{"formula": "SrSc2S4", "sg": "P2_1/m, no. 11", "xc": "DFT (r2SCAN)", "formation energy from the elements [eV/atom]": -2.30}
{"formula": "Zr2VB2", "sg": "P4/mbm, no. 127", "xc": "DFT (r2SCAN)", "formation energy from the elements [eV/atom]": -0.64}
{"formula": "AuGaHfO3", "sg": "Pbca, no. 61", "xc": "DFT (r2SCAN)", "formation energy from the elements [eV/atom]": -2.42}
{"formula": "AgBi2SbO6", "sg": "R3, no. 146", "xc": "r2SCAN+rVV10", "formation energy from the elements [eV/atom]": -1.25}
{"formula": "BaW2O7", "sg": "P21/c", "xc": "DFT (r2SCAN)", "formation energy from the elements [eV/atom]": -2.62}
{"formula": "Ca2C3", "sg": "C2/m, no. 12", "xc": "DFT (r2SCAN)", "formation energy from the elements [eV/atom]": -0.28}
{"formula": "Zn3(PO4)2", "sg": "Fdd2", "xc": "DFT (r2SCAN)", "formation energy from the elements [eV/atom]": -2.12, "expt.": "Zn3(PO4)2 (phase not stated): formation enthalpy = -2892 kJ/mol (298 K)"}
{"formula": "C15 Laves phase CeIr2", "xc": "DFT (r2SCAN)", "formation energy from the elements [eV/atom]": -0.82}